First-principles data

r2SCAN+rVV10 with HSE06 band edges run on BiSe2 (C2/m), selenium vacancy defect, Wyckoff 4i, x = 0.39, y = 0, z = 0.93, growth conditions giving the defect its lowest formation energy finished: defect formation energy of the 0 charge state for EF at the valence band edge = 0.96 eV
r²SCAN run on Au2Ca (Imma), (101)-oriented surface, terminated by Ca over 2 Au finished: out-of-plane displacement of outer calcium atoms (positive away from the slab centre) = -0.42 Å
r²SCAN run on Co3NiSi8 (Pm-3m), dilute Ga solute (remark: it replaces Si; with a chemical potential of -0.3 eV for the replaced atom) finished: solution energy E_sol (elemental solute reference) = 0.33 eV
r²SCAN run on pyrochlore Lu2O7Ru2 finished: magnetic moment = 0.0 Bohr magnetons per atom